[r2SCAN meta-GGA] Zr2Ge [P-62m]: ΔEf = -0.79 eV atom⁻¹
[r2SCAN meta-GGA] Pt2In3Ga [Pn-3m]: ΔEf = -0.57 eV atom⁻¹
[r2SCAN meta-GGA] SrCaAg2As2 [P-3m1]: ΔEf = -0.90 eV atom⁻¹
[HSE06 hybrid DFT] ScPd4As2 [P42/mnm] (remark: doubtful: it includes the strain energy of another functional's geometry): ΔEf = -0.79 eV atom⁻¹
[rMS-RPBEl] V2W2B3C [Cm] (remark: doubtful: it includes the strain energy of another functional's geometry): ΔEf = -0.41 eV atom⁻¹
[rev-vdW-DF2] Lu2In4C3At6 [C2/m]: ΔEf = -0.08 eV atom⁻¹
[PET-OMAD-S (machine-learned potential)] Sc3Sn [Pm-3m]: ΔEf = -0.48 eV atom⁻¹
[r²SCAN+rVV10] La3Ir7Rh2 [R-3m]: ΔEf = -0.58 eV atom⁻¹
[MACE-MPA-0 (machine-learned potential)] Rb2MgZnAu2Te4 [C222]: ΔEf = -0.69 eV atom⁻¹
[r2SCAN meta-GGA] Cu2CdGeS3Te [Cm]: ΔEf = -0.43 eV atom⁻¹
[r²SCAN+SOC] Hf2TiN2 [C2/m] (remark: doubtful: it includes the strain energy of another functional's geometry): ΔEf = -1.61 eV atom⁻¹
[DFT (PBEsol)] Hf2ZrIn4 [P4/mbm]: ΔEf = -0.11 eV atom⁻¹